Calculated properties

PBEsol on HSE06 geometries run on 4H-SiC in P63mc, S on C's site next to vanadium (V, which isn't a vacancy) on Si's site, 4H polytype, charge +1, spin 1, on the quasi-cubic site of C and the quasi-cubic site of Si, about C3v symmetry, nucleus: Si with 3 C at 1.84 to 1.85 Å and 1 S at 2.18 Å, 3.73 Å from the atom with the most spin, mean of 3 alike finished: site spin magnetisation (Voronoi-cell integration) = 0.016 electrons
r2SCAN+rVV10 run on single-atom Ti on monolayer h-BN (remark: this method missed its lab check on barriers) finished: minimum activation energy for surface diffusion by hopping = 0.193 eV
HSE06+D3(BJ) run on Se vacancy with added 2 H near the interface of amorphous Al2O3 on monolayer WSe2, distance to interface 1 = 1.6 Å, in 1L-WSe2 (remark: one site in one model; includes a wider rearrangement of the stack; not checked against measurements) finished: binding energy (positive if bound) relative to 2 separate atoms of interstitial H 0.4 Å into the amorphous Al2O3 (Fermi level at the VBM of monolayer WSe2) = -0.43 eV, binding energy (positive if bound) relative to 2 separate atoms of interstitial H 0.4 Å into the amorphous Al2O3 (Fermi level at mid-gap of monolayer WSe2) = 0.07 eV, binding energy (positive if bound) relative to 2 separate atoms of interstitial H 0.4 Å into the amorphous Al2O3 (Fermi level at the CBM of monolayer WSe2) = 1.08 eV
PBEsol on HSE06 geometries run on wurtzite aluminium nitride in #186, Zr-N pair (Zr_Al–N_i), charge -1, spin 1/2, about C1 symmetry, nucleus: N with 3 Al at 1.76 to 2.00 Å and 1 Zr at 2.05 Å, part of the defect, 2.06 Å from the atom with the most spin (remark: this charge is never the stable one) finished: ¹⁴N isotropic hyperfine coupling constant = 28.3 MHz, nitrogen-14 anisotropic hyperfine parameter (A∥ − a)/2 = 20.2 MHz, e²Qq/h (¹⁴N) = 1.92 MHz, site spin magnetisation (Voronoi-cell integration) = 0.371 electrons
harmonic transition-state theory on RPBE//rev-vdW-DF2 run on reaction Al(CH3)2(Cp)* → Al(CH3)(Cp)* + CH3* on Al-terminated D023-ZrAl3(110) (remark: the saddle has no imaginary mode on a rigid slab) finished: log10 kf(200 °C) in s⁻¹ = 12.4, log10 kf(300 °C) in s⁻¹ = 12.4, log10 kf(400 °C) in s⁻¹ = 12.4, log10 of the backward rate constant in site⁻¹ s⁻¹ at 300 °C and unit coverages = 8.7, log₁₀ of the surface reaction probability per collision from the gas phase at 300 °C = -5.9
detailed balance with unit sticking on optB88-vdW//rev-vdW-DF2 run on Si(CH3)3(OH)* on W(110) (remark: the same calculation in rev-vdW-DF2 missed its lab check on binding energies) finished: desorption rate constant at 200 °C, log10(k/s⁻¹) = 5.5, desorption rate constant at 300 °C, log10(k/s⁻¹) = 7.4, desorption rate constant at 400 °C, log10(k/s⁻¹) = 8.7
HSE06 run on baddeleyite (zirconium(IV) oxide), substitutional Se on the O site (Se_O), charge -1, spin 1/2, on the O site with 3 Zr at a mean 2.09 Å, about C1 symmetry, nucleus: Zr with 7 O at 2.06 to 2.29 Å, 3.13 Å from the atom with the most spin (remark: hardly checked against measurements for such a metal; much of the isotropic part may be the PAW potential's error; the isotropic part is numerically unsure by about 3 MHz; the orbital term is left out, and may be large; the isotropic part lacks core polarization) finished: ⁹¹Zr isotropic hyperfine coupling constant = 33.3 MHz
ωB97X-D3(BJ) run on the product complex of the gas-phase ligand exchange SiHCl2CH3 + Al(CH3)3 → SiCl2(CH3)2 + AlH(CH3)2, singlet finished: Al–H separation for the bond created by the reaction = 1.61 Å, Al-H Mayer bond order (bond formed by the reaction) = 0.89
HSE06 run on α-aluminum(III) oxide in #167, substitutional Co on the Al site (Co_Al), charge +1, spin 1/2, about C3 symmetry, nucleus: O with 1 Co at 1.86 Å and 3 Al at 1.88 to 2.04 Å, 1.86 Å from the atom with the most spin, mean of 3 alike finished: ¹⁷O principal hyperfine coupling constant (smallest in magnitude) = -2.71 MHz, intermediate-magnitude principal value of the ¹⁷O hyperfine tensor = 14.0 MHz, largest-magnitude principal value of the ¹⁷O hyperfine tensor = -22.5 MHz, core spin-polarisation contribution to A_iso(¹⁷O) = -0.42 MHz
RPBE run on S diffusion along the coincidence interface of Ru(0001) with Si-terminated 3C-SiC(111), matched at 4:3 surface cells, rotated by 30°, SiC strained by 1.4% and 1.4% (remark: the same calculation in r2SCAN missed its lab check; an idealized interface) finished: energy difference between substitutional S and the most stable state of S there = 0.00 eV, relative stability of the S_Ru–V_Ru pair (energy above the most stable S state there) = 1.02 eV, energy of the S interstitial/interstitialcy relative to the lowest-energy S configuration there = 1.14 eV
r2SCAN run on zinc-blende indium monophosphide in #216, substitutional As on the In site (As_In), total spin moment of 0 μB in the +2 charge state and 1 μB in the +1 charge state (remark: such values missed their lab check) finished: energy released on relaxing charge state +2 from the equilibrium geometry of charge state +1 to its own = 0.23 eV, S (q = +2, from the q = +1 geometry) = 9.3, effective phonon energy ħΩ in charge state +2, along the +2/+1 configuration coordinate = 24 meV, energy released on relaxing charge state +1 from the equilibrium geometry of charge state +2 to its own = 0.25 eV, S (q = +1, from the q = +2 geometry) = 10, effective phonon energy ħΩ in charge state +1, along the +2/+1 configuration coordinate = 23 meV
ωB97M-V//r2SCAN+rVV10 run on fluorinated monoclinic HfO2(-111), with 18.3 F per nm², reaction Hf* + 4 F* + Hacnac(g) → Hf vacancy + HfF3(acnac)(g) + HF(g) (acnac = 4-iminopent-2-en-2-olate) at a top Hf atom (originally bonded to 6 F; already out on the surface, 6.3 Å from its lattice site), in a rebuilt form of the surface, 1.31 nm² cell (remark: r2SCAN+rVV10 missed its lab check on which materials etch; the surface has many rebuilt forms, and lower ones may exist; the surface is metastable, as it has a lower form) finished: overall reaction energy per removed atom = 2.28 eV
LDA run on an α-In2Se3-type monolayer of In2S3, at -4% biaxial strain, in a form with sixfold metals and the middle anion off-centre, on the polar form's lattice (remark: not checked against measurements) finished: total-energy difference E − E(polar) = -161.68 meV per 5-atom cell
harmonic transition-state theory on r2SCAN+rVV10//rev-vdW-DF2 run on loss of one O atom from adsorbed RuOF4 to the Ru(0001) surface, leaving RuF4* and O*, at a silicon precoverage of 11.8 atoms per nm², 1.02 nm² of surface per periodic cell (remark: the same calculation in rev-vdW-DF2 missed its lab check on clean surfaces' barriers; the surface itself rearranges; an adsorbed state may be short-lived; it may split as it lands; the layer has a lower arrangement that the search missed; no saddle was found on the path; may be too fast, as any rise to the separated fragments isn't counted; further bonds break past the saddle) finished: log10 kf(200 °C) in s⁻¹ = 13.0, log10 kf(300 °C) in s⁻¹ = 13.1, log10 kf(400 °C) in s⁻¹ = 13.1
r2SCAN run on wurtzite ZnO in P63mc, N on O's site next to Si on Zn's site, charge +1, Cs symmetry, local vibrational mode: the 5th highest of 10 (remark: its lab check passed, but had no case like this; may lie within the host's longitudinal optical band) finished: harmonic frequency ω = 593 1/cm, harmonic vibrational frequency with silicon-30 substituted for the defect's silicon-28 atom = 593 1/cm
r2SCAN+rVV10 run on Mo(110) with no preadsorbed species, band of the wag of H bonded to Mo and Si (one mode per cell) at the reacting site before the step SiH2* → SiH* + H* (earlier: SiH4 dissociates at its bond to H, then the fragment gives H to the face), cell covering 1.1 square nanometres finished: proportion of the band due to the named motion = 75 %
HSE06 run on V_As defect in the vicinity of the interface between Al2O3 and the In-terminated (001) surface of InAs, site 2.0 Å inside InAs from interface 1, where the upper (001) face of InAs, terminated by cations, meets Al2O3, with 4 In nearest neighbours (remark: one site in one model) finished: net spin magnetic moment in charge state -2 = 1 μ_B, minimum In–In distance across the vacancy (q = -2) = 2.95 Å, highest Hirshfeld atomic spin density, on In, q = -2 = 0.19 μ_B
r2SCAN run on m-hafnium(IV) oxide, N-N pair (N_O–N_O), O sites: CN = 3 to Hf, d_avg = 2.08 Å, and CN = 3 to Hf, d_avg = 2.08 Å, M = 2 μB (q = +2), 1 μB (q = +1) (remark: the spin is unsure) finished: configuration coordinate displacement ΔQ for the +2/+1 transition = 2.57 amu^½ Å, largest shift in atomic position between the relaxed +2 and +1 charge states = 0.13 Å
a mean-field microkinetic model on RPBE//rev-vdW-DF2 (worse than guessing on published processes) run on thermal ALD of NiSi2 on Si-terminated NiSi2(111) from Ni(EtCp)2, then SiH4, then H2, doses: 10 Pa for 2 s then 100 Pa for 10 s then 100 Pa for 10 s, with 5 s purges (remark: this model missed its lab check; growth from the precursor alone may be false; the model has no sink for the precursor's carbon, so any that stays limits growth; saturation is unsure, as dense layers rebuild the surface; no growth of NiSi2; that may be false, as this functional puts deposition too far uphill) finished: net Ni gain per ALD cycle at a substrate temperature of 100 °C = 0.00 atoms/nm², net Si gain per ALD cycle at a substrate temperature of 100 °C = 0.00 atoms/nm², net Ni gain per ALD cycle at a substrate temperature of 200 °C = 0.00 atoms/nm², net Si gain per ALD cycle at a substrate temperature of 200 °C = 0.00 atoms/nm², net Ni gain per ALD cycle at a substrate temperature of 300 °C = 0.00 atoms/nm², net Si gain per ALD cycle at a substrate temperature of 300 °C = 0.00 atoms/nm²
LAK on r2SCAN geometries run on SiGe (F-43m) with Be on 1.56% of the Si sites (3.7×10²⁰ cm⁻³), ordered alloy, periodic array of neutral dopants, at the undoped r2SCAN lattice, no spin-orbit coupling (remark: not checked against measurements; the mass is rough, as the band is strongly mixed) finished: band velocity renormalization v/v_undoped at the Fermi surface (corrected for Brillouin-zone folding) = 0.95
r2SCAN run on diamond-cubic germanium, B-Li pair (B_Ge–Li_i), at the measured lattice, charge 0, C3v symmetry, atom: the defect's B, with 4 Ge and 1 Li as neighbours (remark: may depend on the cell's size and k-points) finished: on-site IFC along the stiffest principal axis (rest of the lattice fixed) = 12.2 eV/Å², middle eigenvalue of the on-site force-constant matrix with all other atoms held fixed = 9.06 eV/Å², on-site force constant along the softest direction (all other atoms fixed) = 9.04 eV/Å²
r2SCAN run on Ga at the Σ3 (112)[1-10] symmetric tilt grain boundary in fcc Cu, one solute atom per 0.63 nm² (remark: this method missed its lab check) finished: minimum segregation energy over all sites, relative to a substitutional site in bulk Cu (negative if bound) = -0.06 eV
r2SCAN+rVV10 run on a free-standing (001) film of 6 cation layers cut from monoclinic (P21/c) ZrO2, 2×1 cell, bare, doped with 2 Al for Zr and 1 O vacancy per 54 Å² cell, dopants in the outermost cation layer (remark: not checked against measurements; the k-mesh can miss a band edge) finished: vacuum level on the side nearer the dopants minus the valence band edge energy = 7.78 eV, ionization energy at the surface far from the dopants = 7.75 eV, depth of the conduction band minimum below the vacuum level of the face near the dopants = 3.82 eV, electron affinity of the far surface = 3.80 eV, calculated E_gap (counting any surface states) = 3.96 eV
HISS run on alpha-quartz silicon(IV) oxide, C-K pair (C_O–K_i), total spin moment of 1 μB in the 0 charge state and 0 μB in the -1 charge state (remark: such barriers missed their lab check, and real ones can be far lower) finished: classical electron capture barrier at charge 0 from the configuration coordinate diagram = 1.51 eV, Marcus barrier height for electron trapping at the defect with charge 0 = 1.51 eV